Calculated properties

YLuNb₂O₈ (space group #5) was studied in SCAN+rVV10, where its energy of mixing from YNbO4 and LuNbO4 in the C2/c structure equals 1.380 meV/atom.